First-principles data

According to r2SCAN, LuCuTe₂ (No. 10) has a heat of formation of -0.97 eV atom⁻¹.

At the PBE level, NiMnSb₂O₆ (No. 14) shows a heat of formation of -1.18 eV atom⁻¹.

According to r²SCAN+rVV10, CsAg₅Te₃ (No. 136) has a heat of formation of -0.35 eV atom⁻¹.

At the r²SCAN+rVV10 level, Rb₂Si₃Cl₁₄ (No. 111) shows a heat of formation of -1.60 eV atom⁻¹.